DFT results

RPA gives rhombohedral CrF₃ in R3̄c, rhombohedral (DFT+U geometry obtained with the r2SCAN functional) an E_coh of 4.34 eV per atom. Experiment gives it a cohesive energy of 4.35 eV per atom (heats of formation).